Simulation summary

SiC (space group P63mc), Ge on C's site at the triple Shockley stacking fault (5,3) on (0001), 4H polytype, Zhdanov numbers counted towards the Si face, charge 0
functional: r2SCAN (VASP)
remark: not checked against measurements
E_seg (site nearest the SF plane vs. bulk k site, negative = bound): 0.007 eV
segregation energy at the most favorable site near the fault (relative to the bulk cubic site, negative if bound): 0.001 eV